Task: estimate the r2SCAN with semicore states result for an O atom (bonded to 1 In, 1 Ga and 1 Zn at 1.85 to 2.09 Å) in melt-quenched amorphous InGaZnO4 (quench rate 3 K/ps) (defect-free, quenched sample 4) (remark: such values missed their lab check; a learned potential made the glass).
Answer: C_Q(¹⁷O) 5.44 MHz